hydroxyl-covered m-HfO2(-111) with terminal OH at 2.3/nm², bridging OH at 2.3/nm² and H2O at 2.3/nm², F atom (no bond to the surface; accepting an H bond from O) of reacted NF3 (split into FNO (with O from the slab, with no bond to the surface) and 2 × F (on Hf)), adsorbed at an areal density of 0.76/nm² by HSE06 ΔSCF on r2SCAN+rVV10 geometries (remark: its lab check passed, but had no case like this; other products may be lower; less sure, as electrons probably drifted into a level that the hole pulls down; a charge-transfer final state, so the main line may lie higher) -> F 1s binding energy (referenced to the vacuum level of the adsorbate-free surface, calibrated to one measured line) 688.59 eV